PtCu2 (space group P-3m1) by DFT-PBEsol → mean density of states in a window of roughly ±0.2 eV centred on EF 0.360 states/eV per atom, mean Fermi velocity ⟨vF⟩ 8.114 10⁵ m/s
AgPd3Zn4 (space group R-3m) by DFT (LDA) → mean density of states in a window of roughly ±0.2 eV centred on EF 0.375 states/eV per atom
CrGe2S3 (space group Immm), +1.2% uniaxial strain along [001] by DFT (LDA) → mean density of states in a window of roughly ±0.2 eV centred on EF 0.261 states/eV per atom, spin polarization near the Fermi level 99.55 %, largest single-site spin moment (m_max) 3.918 μ_B
Sr2HfTaO6 (space group P4/mmm) by DFT-PBEsol → mean density of states in a window of roughly ±0.2 eV centred on EF 0.204 states/eV per atom